We ran WC on intermetallic VAu3Cu2 (space group P4/mmm, #123) (lattice parameters set to VPd3Cu2 values) and found that its density of states within about 0.2 eV of the Fermi energy is 0.597 states/eV per atom.
We ran DFT-PBEsol on BeZn4S5 (space group I-4m2) (+1.2% biaxial strain in the (001) plane) and found that its calculated min. direct gap is 2.464 eV.
We ran DFT (LDA) on intermetallic YTa2Rh3 (space group P4/mmm, #123) and found that its formation enthalpy is -0.47 eV per atom.
We ran hybrid DFT (HSE06) on the strontium platinum germanide Sr2Pt3Ge (space group R-3m, #166) and found that its bulk modulus B_0 is 109 GPa.